Simulation summary

amorphous InGaZnO4 quenched at 270 K/ps, O atom (bonded to 1 In, 1 Ga and 1 Zn; 3.90 Å from the defect) at interstitial H (charge +1; as a hydroxyl; nearest metals Zn at 2.5 Å, Ga at 2.6 Å, In at 2.6 Å, Zn at 2.9 Å and In at 3.1 Å) / LAK on r2SCAN geometries (remark: such values missed their lab check; a learned potential made the glass) / nuclear quadrupole coupling constant C_Q of ¹⁷O 4.47 MHz